Calculated properties

Q: What does DFT-LDA give for rhombohedral ZnTlAs$_{3}$O$_{6}$ (R3)?
A: The V/N is 16.4 A^3/atom.

Q: What does optPBE-vdW give for monoclinic Rh$_{3}$PdGa$_{2}$ (P2/m)?
A: The V/N is 14.4 A^3/atom.

Task: estimate the GGA-PBEsol result for rhombohedral InGa$_{2}$B$_{2}$As$_{5}$ (R3m) (under 1.5 GPa pressure).
Answer: V/N 19.5 A^3/atom

Q: What does MS-PBEl give for CoNiAgIr (Pmm2) (-0.5% uniaxial strain along [010])?
A: The V/N is 13.6 A^3/atom.